Computed values

MeSH adsorbed on amorphous Al2O3 with 7.2 OH per nm², coverage 0.90 per nm², intact / rev-vdW-DF2//r2SCAN+rVV10 (remark: not checked against measurements; one small patch, and a learned potential made the glass; the surface is metastable, as it has a lower form) / ΔE<sub>ads</sub> (negative means binding) -0.73 eV
zinc-blende ZnS(110), with one H2S for each top Zn, a third of them split into SH and H, Hf atom (in Cl3Hf; bonded to 3 Cl, and to 3 S of the surface) of the adsorbed product of the step S-H* + HfCl4 → S-HfCl3* + HCl, coverage 0.82 per nm² / r2SCAN on r2SCAN+rVV10 geometries (remark: the surface is metastable, as it has a lower form; the product may have lower forms) / ground-state partial charge on Hf from Bader analysis 2.33 e
single In adatom on a free-standing h-BN monolayer containing a single N vacancy, adsorption from the upper side, 71 sheet atoms per supercell / HSE06+rVV10 on r2SCAN+rVV10 geometries / HOMO energy relative to the vacuum level on the atom's side -4.37 eV / LUMO energy relative to the vacuum level on the atom's side -2.46 eV
bare W(110), reaction Mo(MeCp)(CO)2(NO) → O* + C8H7MoNO2* (Mo(MeCp)(CO)2(NO) = dicarbonyl(methylcyclopentadienyl)(nitrosyl)molybdenum) at a full inhibitor layer of acetylacetone (enol) (bound by Hacac → C5H7O2* + ½ H2; 2.7 per nm²), 1.48 nm² cell / optB88-vdW//r2SCAN+rVV10 (remark: not checked against measurements; the top may be a constrained point on the way into the layer) / ΔE‡ relative to the separated reactants 0.30 eV
(0001)-oriented graphite, one impact of a neutral 5 eV Ar atom, incidence angle 60° from the surface normal, impact parameters 1.62 and 0.99 Å to two top-layer C atoms, slab at 0 K, at peak force on the projectile / r2SCAN molecular dynamics (remark: one trajectory, not a mean) / net force on the projectile 3.3 eV/Å / projectile distance to the closest carbon atom 2.45 Å / instantaneous penetration depth of the projectile from the topmost host atom (negative above it) -2.30 Å
amorphous HfO2 with 6.7 OH per nm², reaction O-H* + HfCl4 → O-HfCl3* + HCl at a full inhibitor layer of iodoethane (bound by EtI → C2H5* + I*; 1.7 per nm²), less one molecule per cell,, 1.19 nm² cell, gas at 10 Pa / transition-state theory on rev-vdW-DF2//r2SCAN+rVV10 (remark: not checked against measurements; one patch of a glass that a learned potential made; with estimated vibrations) / log10 of the net rate per site in s⁻¹ at 150 °C, ignoring competing reactions -3.4 / log10 of the net rate per site in s⁻¹ at 250 °C, ignoring competing reactions -0.2 / log10 of the net rate per site in s⁻¹ at 350 °C, ignoring competing reactions 1.9
cubic calcium difluoride, missing F atom (v<sub>F</sub>), charge -1, atom: F with 4 Ca at 2.30 to 2.39 Å, 2.8 Å from the defect / HSE06 ΔSCF on r2SCAN geometries (remark: such values missed their lab check, which had only other elements) / F 1s core-level shift (CLS) referenced to the ideal bulk crystal -1.06 eV
(2×1) reconstruction of clean Si(001), band of the rock of GeH3 bonded to Ge (2 modes per cell) at the reacting site after the step GeH4(g) → GeH3* + H* (at neighbouring atoms of two dimers in one row (bare Ge and bare Ge)), 2.4 nm² surface cell / DFT-PBEsol (remark: not checked against measurements; the product may have lower forms; rough, from few k-points) / in-plane IR intensity per cell (x + y) 23 km/mol